First-principles data

BiBO₃ (space group #14) / r²SCAN / enthalpy of formation: -1.99 eV/atom
CaZn₃(CO₃)₄ (space group #155), conduction-band electrons / r²SCAN+SOC / thermopower S with 1e+18 carriers/cm³ at 300 K: -560 μV K⁻¹ / thermopower S with 1e+19 carriers/cm³ at 300 K: -363 μV K⁻¹ / thermopower S with 1e+20 carriers/cm³ at 300 K: -178 μV K⁻¹ / thermopower S with 1e+21 carriers/cm³ at 300 K: -53 μV K⁻¹
Ca3TeSe2 (space group P-3m1) / r²SCAN+SOC / Seebeck tensor component Saa at 900 K without doping: -198 μV K⁻¹ / thermoelectric power of the undoped crystal parallel to the c axis at 900 K: -972 μV K⁻¹
NiGaCr₄S₈ (space group #216), calculated at 600 K / r²SCAN / 50% quantile of the κL-weighted phonon frequency distribution: 64 cm-1 / 90% quantile of the κL-weighted phonon frequency distribution: 158 cm-1
GdCu2O4 (space group C2/c), at 300 K / r²SCAN / lattice thermal conductivity (kL): 14 W m-1 K-1 / κL (isotopically pure): 14 W m-1 K-1 / κph with boundary scattering for 100 nm grains: 7.5 W m-1 K-1 / lattice thermal diffusivity αL: 4.9 mm²/s / CV/V: 2.93 MJ/(m³ K) / heat-capacity-weighted anharmonic linewidth (% of frequency): 0.97
Sr3SnSe4 (space group Pmm2), electrons / HSE06+SOC / thermopower S with 1e+18 carriers/cm³ at 600 K: -451 μV K⁻¹ / thermopower S with 1e+19 carriers/cm³ at 600 K: -255 μV K⁻¹ / thermopower S with 1e+20 carriers/cm³ at 600 K: -81 μV K⁻¹
Pb₂CdUO₆ (space group #14) / r²SCAN / highest polar LO phonon frequency: 645 cm-1
Ca₃Ir₄Si₄ (space group #217) / r²SCAN / maximum phonon frequency: 506 cm-1 / ⟨ωph⟩: 212 cm-1 / Debye temperature from the mean phonon frequency: 408 K / maximum phonon gap: 120 cm-1 / phonon zero-point energy EZP: 39.5 meV/atom / gravimetric heat capacity at constant volume (298 K): 0.246 J/g·K